First-principles data

According to DFT (PBE), Ba2SbTaO6 in No. 225 has a mean electron effective mass of 0.67 m_e.

According to DFT (PBEsol), ZrZn3 in No. 194 has a density of states within about 0.2 eV of the Fermi level of 0.438 states/eV per atom.

According to r²SCAN+D3(BJ), ordered WSe0.5Te1.5 in No. 11 has a mean distance from the W site to its 8 nearest neighbours of 2.742 Å.

At the DFT (PBEsol) level, NaScNi4Si2 in No. 187 shows a density of 4.980 g/cm³, a mean distance to the nearest neighbour of 2.421 Å, a lattice constant a of 3.907 Å, a lattice constant c of 9.052 Å and a mean distance from the Sc site to its 14 nearest neighbours of 2.836 Å.

According to DFT (PBEsol), Ba2LaRuO6 in No. 148 (at 10 GPa) has a net magnetic moment of 0.30 μB/atom.

At the DFT (r2SCAN) level, In5BN6 in No. 157 shows an elastic Debye temperature of 451.9 K.

At the PET-OMat-S (machine-learned potential) level, cubic potassium niobate (remark: without LO-TO splitting) shows a highest zone-center phonon frequency of 462 cm-1. Experiment gives it a highest zone-centre phonon of 826 cm⁻¹ (cubic, 710 K, LO3 mode, IR reflectance).

According to DFT (PBE), Sr2HfZrO6 in P4/mbm has a lattice constant a of 5.797 Å, a lattice constant c of 8.365 Å, a density of 6.391 g/cm³, a mean distance to the nearest neighbour of 2.199 Å, a shortest distance from Hf to its first shell of neighbours of 2.080 Å and a longest distance from Hf to its first shell of neighbours of 2.091 Å.

According to DFT (r2SCAN), Sn2Sb2Se5 in No. 8 (-2% axial strain in the [100] direction) has a longest distance from Se to its first shell of neighbours of 3.254 Å and a mean transverse strain of 0.426 %.

According to DFT (PBEsol), FePb2TaO6 in Fm-3m (on the lattice of ScPb2TaO6) has a mean distance to the nearest neighbour of 2.182 Å and a mean distance from the Fe site to its 6 nearest neighbours of 2.050 Å.

At the r²SCAN+rVV10 level, ordered HfS0.5Se0.5Te in No. 156 (P3m1 configuration, 20% heteroatomic pairs) shows a density of states within about 0.4 eV of the Fermi level of 0.162 states/eV per atom.

At the DFT (PBEsol) level, SnSiO4 in P2 (+1.5% uniaxial strain along [100]) shows a longest distance from Si to its first shell of neighbours of 1.651 Å and a mean transverse strain of -0.607 %.

At the PW91 level, R8 silicon in No. 148 (remark: doubtful) shows an elastic Debye temperature of 614.6 K. Experimentally, Si (Fd-3m) has a Debye temperature of 640 K (bulk value).

At the PBE+D3(BJ) level, Bi2Te3 in R-3m shows a lowest optical phonon at the zone centre (negative if imaginary) of 42.08 cm⁻¹.

According to DFT (PBEsol), HfZrTiSiO8 in P2 (+1% biaxial strain in the (100) plane) has a volume of 12.0 Å³/atom.

According to PBE+U, Rb2LiCrF6 in Fm-3m has a largest spin moment on one atom of 2.910 μB.

At the EAM (force field) level, AgAl3 in No. 221 shows an energy relative to the P-1 structure of 0.55 meV/atom.

According to DFT (r2SCAN), CSi7 in No. 115 has a density of 2.495 g/cm³, a mean distance to the nearest neighbour of 2.217 Å, a lattice constant a of 3.649 Å, a lattice constant c of 10.43 Å and a mean distance from the C site to its 4 nearest neighbours of 2.076 Å.

At the SevenNet-l3i5 (machine-learned potential) level, SrMg4Ti in No. 187 shows an elastic constant C44 of 8.01 GPa.

At the DFT (PBEsol) level, BaCa2Sn3O9 in No. 123 shows a volume of 13.4 Å³/atom.

At the DFT (PBEsol) level, Th2AsPTe2 in P-4m2 shows a formation energy of -1.18 eV/atom.

According to optB88-vdW, ordered GaP0.5Sb0.5 in No. 115 (-2.4% equibiaxial strain in (001)) has a computed band gap of 0.00 eV.

According to PET-OMAD-S (machine-learned potential), TiGeSi in No. 43 (sheared by +2.4% between the [100] and [001] axes) has an energy relative to the unstrained cell of 2.366 meV/atom and a shear stress of 2.186 GPa.

According to PET-OMAD-S (machine-learned potential), Hg5SeTe4 in R3m has a formation energy of -0.14 eV/atom.